First-principles data

Within diffusion Monte Carlo on cohesion (with LDA's fixed nodes), orthorhombic magnesium metasilicate perovskite is found to have a cohesive energy E$_{coh}$ from diffusion quantum Monte Carlo of 5.84 eV per atom.
Within r2SCAN, Li4OsO5 (C2/c) is found to have a largest atomic magnetic moment of 0.78 Bohr magnetons and a magnetization of 0.00 T.
CdSbS$_2$Cl (Pnma) was studied in a fit to the RPA's screening (on r2SCAN's bands), where its range-separation parameter equals 1.26 Å⁻¹.
tavorite iron fluorosulfate (C2/c) was studied in r2SCAN, where its current spin polarization P (maximized over direction) equals 0.0 %, its maximum altermagnetic spin splitting equals 0.00 eV, its mean altermagnetic band splitting equals 0.000 eV and its energy of the lowest non-altermagnetic order relative to the lowest altermagnetic order equals -3.0 meV per magnetic atom.
Within PBE, Rb$_2$TlB$_3$F$_{12}$ (Imm2) is found to have a volume of 18.2 Å³ per atom.
ZnMnCl4 (Cmcm) was studied in r2SCAN+U+rVV10, where its theoretical smallest direct gap equals 4.04 eV.
Within rev-vdW-DF2, SiS2 (I-42d) is found to have a net magnetic moment μ of 0.00 μ_B/atom.
Within HSEsol, Y$_4$Te$_3$S$_4$ (C2/m) is found to have a theoretical bandgap energy of 2.06 eV.
Within PBE, Gd$_2$NCl$_3$ (C2/c) is found to have a volume of 23.0 Å³ per atom.
K$_3$P (potassium phosphide) (P$\bar{3}$c1) was studied in HSEsol, where its volume equals 33.9 Å³ per atom.
Within r2SCAN+D4, C$_3$H$_3$S$_2$Cl (Cmcm) is found to have a formation energy from the elements of -0.04 eV per atom.
In experiments on LiMn2O4 (spinel, Fd-3m), the density is 4.2 g/cm³ (theoretical density). Within r2SCAN+U, LiMn$_2$O$_4$ (lithium manganate) (Pm) is found to have a ρ of 4.41 g/cm³.